Calculated properties

RuCa3LiO6 [R-3c, #167] by r2SCAN -> shear modulus 64 GPa, Young's modulus 161 GPa
Zr5S2 [C2/c, #15], (510) facet by r2SCAN -> work function 3.63 eV